Computed values

crystal & symmetry & system & theory & remark & conduction-band effective mass [mₑ] \\
\hline
HfGeSi₂O₈ & Pm, no. 6 & -1.5% (010) biaxial strain & PBE & - & 0.57 \\
TiSn2S3Se3 & P3m1 & - & PBE+D3(BJ) & doubtful: the gap is so narrow that the bands may be inverted & 0.72 \\
Bi₃SbSeTe₅ & Pm, no. 6 & -1.6% strain applied along the [100] axis & PBE+D3(BJ) & doubtful: the gap is so narrow that the bands may be inverted & 0.13 \\
MgI2O6 & P21 & +4.5% shear strain between [010] and [001] & LDA & doubtful: the k-points may have missed a band edge, or a crossing of bands & 2.43 \\
PbZnSSe & P3m1, no. 156 & - & r²SCAN+rVV10 & - & 0.70 \\
Ba₂TiOF₆ & Cc, no. 9 & -3% strain applied along the [010] axis & PBEsol & doubtful & 5.88 \\
SiSe2 & P6222 & - & PBEsol & - & 0.16 \\
CdF₂ & - & isolated sheet & PBE & - & 0.56 \\
HfSn₂GeO₈ & Cmm2, no. 35 & [100] axis strained by +3%, remaining dimensions unchanged & r²SCAN & - & 0.29 \\
MgGeSn₄O₆ & P4mm, no. 99 & at p = 1.5 GPa & LDA & - & 0.31 \\
HfSnS₄ & P3̄m1, no. 164 & - & r²SCAN+rVV10 & - & 0.46 \\
BN & Fmm2, no. 42 & +2.4% strain applied along the [100] axis & r²SCAN+rVV10 & - & 0.47 \\
ZrSiC₂ & P3m1, no. 156 & - & LDA & doubtful & 0.78 \\
ilmenite NaSbO3 & R-3 & +1% biaxial strain in the (0001) plane, other dimensions held & r²SCAN & - & 0.40 \\
ordered Hf₀.₅Ti₀.₅O₂ & C2/m, no. 12 & - & r²SCAN & - & 3.21 \\
Rb₂PdCl₆ & Fm3̄m, no. 225 & at the lattice parameters of Cs₂PdCl₆ & PBE & - & 1.10 \\